cubic BN [F-43m], boron-on-nitrogen antisite defect (B_{N}), charge -1, spin 1/2, about C3v symmetry, nucleus: B with 4 N at 1.56 to 1.57 Å, 4.02 Å from the atom with the most spin, mean of 3 alike
functional: HSE06
quadrupole coupling eQVzz/h of ¹¹B: -0.08 MHz
net spin on the atom (in its Voronoi cell): 0.011 electrons
net s spin on the atom (in its PAW sphere): 0.002 electrons
net p spin on the atom (in its PAW sphere): 0.008 electrons